Computed values

When Be on C's site in C [Fd-3m] (charge 0, spin 1, about Cs symmetry, nucleus: C with 4 C at 1.53 to 1.55 Å, 2.41 Å from the atom with the most spin, mean of 6 alike) is calculated with HSE06, the isotropic ¹³C hyperfine coupling constant is 9.51 MHz, the dipolar part of the ¹³C hyperfine interaction, (A∥ − A_iso)/2 is 2.77 MHz, the net spin within the atom's Voronoi cell is 0.039 electrons, the integrated s spin density inside the atomic PAW sphere is 0.003 electrons and the net p-electron spin within the atom's projector augmented-wave sphere is 0.028 electrons.
We ran HSE06 on a pair made of a scandium atom occupying a silicon lattice site and a scandium atom occupying a silicon lattice site in 4H-silicon carbide (4H polytype, charge -1, spin 1/2, on the quasi-cubic site of Si and the quasi-cubic site of Si, about C1 symmetry, nucleus: C with 4 Si at 1.87 to 1.90 Å, 2.92 Å from the atom with the most spin) and found that its isotropic ¹³C hyperfine coupling constant is 11.2 MHz, its dipolar part of the ¹³C hyperfine interaction, (A∥ − A_iso)/2 is 3.10 MHz, its net spin within the atom's Voronoi cell is 0.026 electrons, its integrated s spin density inside the atomic PAW sphere is 0.002 electrons and its net p-electron spin within the atom's projector augmented-wave sphere is 0.015 electrons.